First-principles data

Q: What does LDA on r2SCAN+rVV10 geometries give for a free-standing (211) film of 5 cation layers cut from antipolar orthorhombic (Pbca) HfO2 (indexed on a 10.0 × 5.2 × 5.0 Å cell, with 8 H2O taken up on each face per 89 Å² cell) (remark: the same calculation in r2SCAN+rVV10 missed its lab check)?
A: The specific surface energy (mean of both faces, relative to the crystal and free H2O at 0 K) is -0.72 J m-2 and the reaction energy per H₂O taken up by the bare film (negative if exothermic) is -1.583 eV.

Task: estimate the ωB97M-V/SMD//B3LYP-D4 result for the third transition state in the aqueous cleavage of the B-O bond of B(OH)2-OSi(OH)3 (a cluster model of borosilicate glass) by water (helped by F⁻) (3 further explicit waters, etchant at 1 mol/L, associative path; at this point: B-O breaks and H transfer).
Answer: B-O Wiberg bond order (bond to the leaving group) 0.49, IAO partial charge of the central B 0.88 e and IAO-derived partial atomic charge on the O being displaced -0.84 e

Task: estimate the r2SCAN+rVV10//rev-vdW-DF2 result for the reaction Mo(N(CH3)2)3(NH3)* → Mo(N(CH3)2)2(NH3)* + N(CH3)2* on Mo/N-terminated β-Mo2N(001) (remark: this method puts whole depositions too far uphill).
Answer: surface reaction energy ΔE, each adsorbate in its own cell -0.91 eV

Q: What does RPBE give for oxygen vacancy (V_O) close to the interface between amorphous Al₂O₃ and amorphous In₃GaZn₂O₈ (1.4 Å into the amorphous Al2O3 from interface 2, total charge 0, reaction: the O vacancy + H2 → 2 H on its cations) (remark: one path at one site in one model; not checked against measurements)?
A: The reverse barrier is 2.04 eV.

Q: What does HSE06 on r2SCAN+rVV10 geometries give for 5-layer WS₂ with AbA BcB AbA BaB AcA stacking (stacking written from the bottom layer up, anion sites capitalized) (remark: not checked against measurements)?
A: The conduction band minimum at 0.53 of the way along Γ–K relative to the top vacuum level is -3.858 eV, the contribution of layer 1 from the bottom to the conduction band minimum is 6 %, the contribution of layer 2 from the bottom to the conduction band minimum is 16 %, the contribution of layer 3 from the bottom to the conduction band minimum is 38 %, the contribution of layer 4 from the bottom to the conduction band minimum is 32 % and the contribution of layer 5 from the bottom to the conduction band minimum is 8 %.

Q: What does HSE06 on r2SCAN geometries give for an O atom (bonded to 2 In and 1 Ga; 3.82 Å from the defect) at an O vacancy holding two H (charge +2; as one H on metal and a hydroxyl; the missing O was bonded to 3 In; nearest metals In at 2.0 Å, In at 2.1 Å, In at 2.3 Å, Zn at 3.1 Å and In at 3.2 Å) in non-crystalline InGaZnO₄ (remark: such values missed their lab check; a learned potential made the glass)?
A: The NQCC C_Q for ¹⁷O is 5.49 MHz.

Task: estimate the r2SCAN+rVV10 result for the band of the Si-H stretch of SiH2 bonded to Cl and Ge (2 modes per cell) at the reacting site after the step SiH2Cl2(g) → SiH2Cl* + Cl* (at neighbouring atoms of two dimers in one row (bare Ge and bare Ge)) on otherwise H-passivated Si(001)-(2×1) surface (in-plane cell area of 2.4 nm²) (remark: the product may have lower forms).
Answer: mean harmonic wavenumber weighted by IR intensity 2197 cm⁻¹, anharmonic wavenumber estimated from a Morse potential 2118 cm⁻¹ and harmonic wavenumber ν̃ of the deuterated analogue (D instead of H) 1578 cm⁻¹

Task: estimate the B2GP-PLYP-D3(BJ)//ωB97X-D3(BJ) result for the gas-phase dissociative ionization e⁻ + TiF4(SMe2) → TiF4⁺ + Me2S + 2 e⁻ (remark: not checked against measurements).
Answer: thermodynamic threshold energy at 0 K 15.00 eV

Q: What does r2SCAN+rVV10 give for HCOOH adsorbate on a clean MgO(100) substrate (coverage 0.71 per nm², reacted: split into CHO2 (on Mg) and H (on O), 1 O-H bond opened) (remark: other products may be lower)?
A: The reaction energy for chemisorption from the gas, with reaction at the surface (negative = exothermic) is -1.65 eV.

Task: estimate the PBE0-D3(BJ) on r2SCAN+rVV10 geometries result for one H2O molecule in amorphous SiOCN network in which 11% of the atoms are hydrogen (simulation cell Si₄₀O₄₀N₁₈C₁₀H₁₄) (lowest-energy interstitial site of one cell, centre 1.97 Å from the nearest pristine host atom, shortest contact with the host H···O 1.88 Å) (remark: not checked against measurements; the glass is a bond-switching model; for the intact gas, which may also react with the glass).
Answer: ΔE_sol (free gas → dissolved state, negative if exothermic) -0.77 eV

Q: What does LC-ωPBE-D3(BJ)/SMD//B3LYP-D4 give for the aqueous cleavage of the Si-O bond of Si(CH3)3-OSi(OH)3 (a cluster model of a silylated oxide or low-k film) by acetic acid (3 further explicit waters, etchant at 1 mol/L, associative path) (remark: this method missed its lab check)?
A: The ΔG_RC relative to isolated reactants (T = 25 °C) is 14.5 kJ/mol, the Gibbs free energy of the first transition state (Si-O bond formation and 2 H transfers) relative to the separated reactants at 25 °C is 122.2 kJ/mol, the ΔG_IM relative to the sum of the isolated reactants (adduct intermediate, T = 25 °C) is 116.1 kJ/mol, the ΔG‡ of the second TS (Si–O scission with H transfer, 25 °C) measured from the separated reactants is 117.6 kJ/mol and the Gibbs energy ΔG of the post-reactive complex relative to the reactants at infinite separation (25 °C) is 43.3 kJ/mol.

Task: estimate the RPBE ΔSCF on r2SCAN+rVV10 geometries result for a surface Ru atom (bonded to 9 Ru, and to O of the adsorbate; 0.1 Å above the adsorbate-free surface's top heavy atom; one of 3 alike) beside adsorbed atomic O on bare Ru(0001) (coverage 0.99 per nm²).
Answer: binding energy E_b of the ruthenium 3d5/2 level with respect to the Fermi energy after calibration to one experimental line 279.97 eV and Ru 3d5/2 chemical shift referenced to the substrate's own Ru 3d5/2 line -0.03 eV